We ran rev-vdW-DF2 on r²SCAN+rVV10 geometries on the reaction Si-O + H2S → Si-SH + H-O of one molecule with one Si-O bond in amorphous SiO2 (at one 1.62 Å bond picked as typical, with the attacked Si bonded to 4 O, and the leaving O to 2 Si at an angle of 142° to the bond) (remark: barely checked against measurements; a learned potential made the glass; probably about 0.2 eV too low, to judge by coupled cluster on molecules) and found that its transition-state energy (relative to the free gas and the empty glass) is 1.82 eV and its activation barrier (from the molecule's lowest state beside the bond) is 2.07 eV.